| Formula | Symmetry | System | Method | Remark | Result |
|---|---|---|---|---|---|
| molybdenum phosphide MoP | P$\bar{6}$m2, #187 | P-site Bi | r²SCAN | - | Bi Bader charge -0.08 e; atomic magnetic moment of bismuth 0 μ_B; relaxation volume ΔV$_{rel}$ 13.8 Å^3; shortest bismuth-molybdenum distance 2.63 angstrom; shortest bismuth-phosphorus distance 3.15 angstrom |
| hydroxylated α-cristobalite SiO$_2$(101) (single silanols, 4.9 OH/nm²) | - | Bi atom (in C6H18BiClSbSi2; bonded to Cl and Sb, and to O of the surface) of the adsorbed product of the step O-BiCl2* + Sb(SiMe3)3 → O-BiCl(Sb(SiMe3)2)* + SiMe3Cl (earlier: BiCl3 binds at O-H and loses Cl as HCl), coverage 0.61 per nm² | r²SCAN on r²SCAN+rVV10 geometries | the product may have lower forms | ground-state Bader charge of Bi 1.36 e |
| additional bismuth atom in the amorphous Ru$_{50}$Zr$_{50}$ matrix | - | relaxed from the largest voids, mean over sites | r²SCAN | a learned potential made the glass | net Bader charge on Bi in the relaxed resting position -0.79 e; QTAIM atomic volume of Bi at the equilibrium position 26.5 Å^3; Bi magmom, relaxed site 0 μ_B; nearest-neighbour distance from Bi at its equilibrium position 2.80 angstrom |
| titanium nitride TiN | Fm$\bar{3}$m, #225 | vacancy-mediated migration of Bi, on N's site, paired with a vacancy of N | r²SCAN | - | Bader charge of Bi in the lowest-energy configuration -0.87 e; magnetic moment of the bismuth atom in the minimum-energy configuration 0 μ_B; relaxation volume in the lowest-energy state 25.2 Å^3; nearest bismuth-titanium separation in the lowest-energy state 2.40 angstrom; nearest bismuth-nitrogen separation in the lowest-energy state 2.94 angstrom |
| Os | P6$_3$/mmc, #194 | vacancy-mediated migration of Bi, on Os's site, paired with a vacancy of Os | r²SCAN | - | q$_{Bader}$(Bi) at the transition state 0.62 e; magnetic moment of Bi at the transition state 0 μ_B; transition-state relaxation volume 7.1 Å^3; d$_{min}$(Bi-Os) at the TS 2.71 angstrom |
| Cu | Fm$\bar{3}$m, #225 | cleavage along a (111) plane doped with Bi at Cu sites, 2.01 Bi per nm² or 1 per 9 primitive cells of the plane, neutral cell, cut between atomic planes 2.06 Å apart, with Bi on the relaxed surface after cleaving | r²SCAN | - | Bi Bader charge 0.07 e; shortest bismuth-copper distance 2.742 angstrom; height h_Bi above the highest host surface atom 1.00 angstrom |